Computed values

Within vdW-DF-cx, Ca₄Ag₂AuBi (R3̄m, no. 166) is found to have a mean density of states in a window of roughly ±0.4 eV centred on EF of 0.520 states/eV per atom.
A Se(I) center in CaMn₂I₆ (P3̄1m, no. 162) (1 in 18) was studied in rVV10, where its total magnetic moment per cell equals 29 μ_B and its largest local magnetic moment (spin contribution) equals 4.520 μ_B.
the Fe₆Ga₂Al (100) surface (C2/m, no. 12) (5.9 Å film) was studied in HSE06, where its workfunction equals 3.78 eV.
Within DD-r²SCANH, a neutral V(O) center in Rb₃OI (P6₃/mmc, no. 194) (30-atom cell) is found to have a largest local magnetic moment (spin contribution) of 0.000 μ_B.
A P(As) center in La₂Pt₃As (Fmmm, no. 69) (1 in 6) was studied in HSE06, where its mean density of states in a window of roughly ±0.4 eV centred on EF equals 0.344 states/eV per atom.
the ZrZn₂Sb (100) surface (I4̄m2, no. 119) (7.9 Å film) was studied in r2SCAN, where its workfunction equals 4.05 eV.
Within PBEsol, Ir₂CoNi (I4/mmm, no. 139) is found to have a mean density of states in a window of roughly ±0.4 eV centred on EF of 1.441 states/eV per atom, a spin polarization around the Fermi energy of -13.18 %, an arithmetic mean of the Voigt and Reuss shear moduli of 166.1 GPa, a VRH Young's modulus of 422.1 GPa, an elastic stiffness c11 of 503.5 GPa and an elastic stiffness c12 of 225.2 GPa.
Within rev-vdW-DF2, a Sr(La) center in La₄Rh (I4₁/amd, no. 141) (1 in 24) is found to have a mean density of states in a window of roughly ±0.4 eV centred on EF of 1.304 states/eV per atom.
Within r2SCAN, Hg substituting for Al (next to 1 As and 3 P) in Al6P5As (C222) (1 in 24) is found to have a unit-cell parameter a of 5.539 Å, a b lattice parameter of 16.56 Å, a c lattice constant of 5.518 Å, an avg. dopant–NN distance (4 neighbors) of 2.543 Å and a volume change per atom of 0.805 %.
Within r²SCAN+rVV10+SOC, In₇Te₁₀ (R32, no. 155) (remark: doubtful: it includes the strain energy of another functional's geometry) is found to have a formation energy from the elements of -0.41 eV atom⁻¹.
Within sX-LDA, the HfTeH₂ (112̄0) surface (R3m, no. 160) (8.9 Å film) is found to have a calculated bandgap energy of 1.14 eV.
Within r2SCAN, ordered Ba₀.₅Sr₀.₅F (R3̄m, no. 166) is found to have a calculated bandgap energy of 0.00 eV.
the MgYPd₄Sn₂ (101̄0) surface (R3̄m, no. 166) (5.3 Å film) was studied in optPBE-vdW (remark: doubtful: it includes the strain energy of another functional's geometry), where its surface energy per unit area equals 1.11 J/m^2.
the Ru₂Co₂NiSi₁₀ (110) surface (C2/m, no. 12) (9.1 Å film) was studied in rMS-RPBEl (remark: doubtful: it includes the strain energy of another functional's geometry), where its surface energy per unit area equals 1.75 J/m^2.
the MgGa₃ (111) surface (Pm3̄m, no. 221) (4.8 Å film) was studied in r2SCAN, where its surface energy per unit area equals 0.55 J/m^2.
Within r2SCAN, the Ti₂RhSi₂ (100) surface (C2/m, no. 12) (8.6 Å film) is found to have an average nearest-neighbour interatomic distance of 2.455 Å, a height difference between the highest and lowest nuclei in the film of 7.784 Å and a separation of the closest pair of atoms of 2.331 Å.